Simulation summary

| crystal | space group | method | B0 [GPa] |
|---|---|---|---|
| BiSnPd₂Ba | P2₁/m, monoclinic | r2SCAN+rVV10 | 76 |
| Al₃Au₂CuZr₃ | P-62m, hexagonal | r²SCAN | 140 |
| Ga₈Rh₃Dy₃ | Immm, orthorhombic | r²SCAN | 107 |
| C₂H₈Cl₂CuN₄ | C2/c, monoclinic | r2SCAN+rVV10 | 16 |